Computed values

formula	case	functional	remark	result
the fcc Ir(111) / C54 TiSi2(001) junction	listed from the bottom up, matched at 3:1 surface cells, strained by up to 0.7%, close-packed rows parallel, with a the shortest axis and c the longest	RPBE	the same calculation in r2SCAN missed its lab check; an idealized interface	interfacial work of adhesion, TiSi2 overlayer on Ir 4.38 J m-2
Rh2Si-terminated MnP-type RhSi(101) / 4 atomic planes of hcp Ru(0001) / Rh2Si-terminated MnP-type RhSi(101) junction	listed from the bottom up, matched at 3:12:3 surface cells, strained by up to 2.8%, close-packed rows parallel, the two leads twinned	DFT-r2SCAN	this method missed its lab check; an idealized interface	work of adhesion W_ad between the Ru layer and the top RhSi layer 3.68 J m-2
fcc Cu (bottom) / fcc Ir (top) interface on (111) planes	lowest-energy of 3 small configurations, bottom to top, 13:12 surface-cell matching, strain up to 1.7%, close-packed rows rotated 16° between crystals, ~50% of atoms randomly swapped between the two interface planes	DFT-r2SCAN	this method missed its lab check; the mixing is imposed, and needn't be stable	adhesion energy of Ir on Cu, including the unmixing energy 3.12 J m-2
fcc Cu(111) / 7 atomic planes of Ta-terminated rock-salt TaN(111) / 3 atomic planes of bcc Ta(110) / fcc Cu(111) junction	listed from the bottom up, matched at 19:13:14:19 surface cells, strained by up to 3.9%, each crystal's close-packed rows turned from the last one's by 10° then 16° then 7°, the two leads aligned	DFT-PBEsol	the same calculation in r2SCAN missed its lab check; an idealized interface	work of adhesion per unit area between the lower copper crystal and TaN 4.26 J m-2; work of adhesion (between the TaN and the Ta) 5.11 J/m²; adhesion energy of the Ta/upper Cu interface 3.56 J m-2
ZrN(001)/Rh(111) (rock-salt/fcc) heterostructure	layers listed bottom to top, 3:5 commensurate supercell, up to 1.2% strain, close-packed directions misaligned by 14° between successive crystals	RPBE	the same calculation in r2SCAN missed its lab check; an idealized interface	work of adhesion between ZrN (bottom) and Rh (top) 2.04 J m-2
fcc Ir(111)/N-terminated rocksalt TiN(111)/fcc Ir(111) heterostructure with a TiN thickness of 11 atomic planes	bottom-up layer order, 16:13:16 surface meshes in the common cell, largest strain 0.5%, in-plane misorientation of close-packed rows 14° between layers 1 and 2 and 14° between layers 2 and 3, crystal axes of the two leads aligned	DFT-PBEsol	the same calculation in r2SCAN missed its lab check; an idealized interface; a lower structure may exist	W_adh (TiN/upper Ir) 2.21 J m-2
fcc Cu(111) / Os2Al3-type Os2Al3(110) junction	layers listed bottom to top, 12:2 commensurate supercell, up to 2.3% strain, close-packed directions misaligned by 12° between successive crystals	DFT-PBEsol	the same calculation in r2SCAN missed its lab check; an idealized interface	interfacial work of adhesion, Os2Al3 overlayer on Cu 3.32 J m-2
fcc copper (111) junction with a 2-atomic-plane rock-salt TiN(001) liner	bottom-up layer order, 5:3:5 surface meshes in the common cell, largest strain 2.3%, in-plane misorientation of close-packed rows 14° between layers 1 and 2 and 14° between layers 2 and 3, crystal axes of the two leads aligned	DFT-PBEsol	the same calculation in r2SCAN missed its lab check; an idealized interface	W_adh (TiN/upper Cu) 1.62 J m-2
C54 TiSi2(001) / 4 atomic planes of bcc W(110) / C54 TiSi2(001) junction	bottom to top, 4:11:4 surface-cell matching, strain up to 2.2%, close-packed rows rotated by 13° then 13° from one crystal to the next, a < b < c	DFT-r2SCAN	this method missed its lab check; an idealized interface; it has moments that may be an artifact	work of adhesion W_ad between the W layer and the top TiSi2 layer 4.29 J m-2
coincidence interface of Ir(111) with Ta-terminated WC-type TaN(0001)	periodic interface cell with 16:13 surface cells, 13.9° between the lattices, TaN strain 2.7% × 2.7%	RPBE	the same calculation in r2SCAN missed its lab check; an idealized interface; its electronic or magnetic state is unsure	work of adhesion of the interface 5.28 J m-2
the fcc Rh(111) / 11 atomic planes of N-terminated rock-salt TiN(111) / fcc Rh(111) junction	listed from the bottom up, matched at 9:7:9 surface cells, strained by up to 1.2%, each crystal's close-packed rows turned from the last one's by 19° then 19°, the two leads twinned	RPBE	the same calculation in r2SCAN missed its lab check; an idealized interface	W_adh (TiN/upper Rh) 1.26 J m-2
fcc copper (111) junction with a 4-atomic-plane rock-salt ZrN(001) liner	bottom to top, 15:8:15 surface-cell matching, strain up to 1.7%, close-packed rows parallel, leads aligned	DFT-r2SCAN	this method missed its lab check; an idealized interface	W_adh (ZrN/upper Cu) 1.67 J m-2
coincidence interface of Al3Sc(111) with Ru(0001)	CSL-type match of 3:13 surface cells, in-plane rotation 16.1°, Ru strain 2.7% and 2.7%	DFT-r2SCAN	this method missed its lab check; an idealized interface	work of adhesion of the interface 3.97 J m-2
bcc–hcp heterophase boundary joining Ta(110) to Ru(0001)	layers listed bottom to top, 9:11 commensurate supercell, up to 0.1% strain, close-packed directions misaligned by 5° between successive crystals	RPBE	the same calculation in r2SCAN missed its lab check; an idealized interface	work of adhesion between bottom Ta and top Ru 4.59 J m-2
the coincidence interface of Al-terminated θ-CuAl2(001) with two sheets of graphene	matched at 3:20 surface cells, rotated by 15°, graphene strained by 3.5% and -0.4%	RPBE+D4	the same calculation in r2SCAN missed its lab check; an idealized interface; the partner is strained, as a thick film wouldn't be; a lower structure may exist; its dispersion energy is unsure	work of adhesion of the interface 0.37 J m-2
hcp Ru(0001) / C49 ZrSi2(001) junction	layers listed bottom to top, 17:4 commensurate supercell, up to 1.9% strain, close-packed directions misaligned by 11° between successive crystals	DFT-r2SCAN	this method missed its lab check; an idealized interface	interfacial work of adhesion, ZrSi2 overlayer on Ru 3.60 J m-2
fcc Al(111)/Ti-terminated rocksalt TiN(111)/fcc Al(111) heterostructure with a TiN thickness of 7 atomic planes	listed from the bottom up, strained by up to 3.7%, close-packed rows parallel, the two leads twinned	RPBE	the same calculation in r2SCAN missed its lab check; an idealized interface	W_adh (TiN/upper Al) 3.63 J m-2
bcc Mo(110) / MnP-type PdSi(010) junction	layers listed bottom to top, 15:3 commensurate supercell, up to 2.6% strain, close-packed directions misaligned by 2° between successive crystals	DFT-r2SCAN	this method missed its lab check; an idealized interface	interfacial work of adhesion, PdSi overlayer on Mo 3.52 J m-2
fcc Cu(111) / D022 Al3Nb(112) junction	layers listed bottom to top, 15:3 commensurate supercell, up to 2.1% strain, close-packed directions misaligned by 11° between successive crystals	DFT-PBEsol	the same calculation in r2SCAN missed its lab check; an idealized interface	interfacial work of adhesion, Al3Nb overlayer on Cu 3.02 J m-2
coherent interface of C54 TiSi2(001) with O-terminated α-quartz SiO2(0001)	SiO2 strained -2.9% and -3.4% to fit a 1:1 ratio of surface cells at 0.1° rotation, in the setting with a shortest and c longest	RPBE	the same calculation in r2SCAN missed its lab check; an idealized interface; the partner is strained, as a thick film wouldn't be; the bare oxygen-rich face may have a lower form	work of adhesion of the interface 4.97 J m-2
the hcp Re(0001) / bcc W(110) junction	listed from the bottom up, matched at 15:14 surface cells, strained by up to 0.7%, each crystal's close-packed rows turned from the last one's by 11°	RPBE	the same calculation in r2SCAN missed its lab check; an idealized interface	work of adhesion between bottom Re and top W 4.52 J m-2
the rock-salt TaC(001) / fcc Rh(111) junction	listed from the bottom up, matched at 3:5 surface cells, strained by up to 2.2%, each crystal's close-packed rows turned from the last one's by 14°	DFT-PBEsol	the same calculation in r2SCAN missed its lab check; an idealized interface	work of adhesion between TaC (bottom) and Rh (top) 3.36 J m-2
(111)/(110) interphase boundary between fcc rhodium and CsCl-structure NiAl	bottom → top, 13:7 surface cells, ε_max = 0.8%, close-packed rows ∥	RPBE	the same calculation in r2SCAN missed its lab check; an idealized interface	interfacial work of adhesion, NiAl overlayer on Rh 3.41 J m-2
CsCl-type RhAl(110) / 4 atomic planes of bcc Ta(110) / CsCl-type RhAl(110) junction	bottom/middle/top, surface cell ratio 4:6:4, ε_max = 2.7%, in-plane rotation of close-packed rows between adjacent crystals 16° (lower interface), 16° (upper interface)	DFT-PBEsol	the same calculation in r2SCAN missed its lab check; an idealized interface	work of adhesion W_ad between the Ta layer and the top RhAl layer 4.11 J m-2